First-principles data

crystal & system & functional & remark & ⁶⁷Zn NMR quadrupolar coupling parameter C_Q [MHz] \\
\hline
amorphous gallium zinc oxide with an atomic Ga:Zn ratio of 1:5 & Zn atom (bonded to 4 O; 3.83 Å from the defect) at an O vacancy holding one H (charge -1; as H on metal; the missing O was bonded to 4 Zn; nearest metals Zn at 1.9 Å, Zn at 2.0 Å, Zn at 2.1 Å, Zn at 2.2 Å and Zn at 3.4 Å) & LAK on r²SCAN geometries & such values missed their lab check; a learned potential made the glass; it may ionize in a larger cell; metals trap two of the electrons, and in HSE06 such forms are almost never as stable as charge +1 & 11.5 \\